Computed values

At the MS2 level, Y$_{4}$Ir$_{3}$Au (space group No. 123) shows a formation energy from the elements of -0.76 eV atom⁻¹.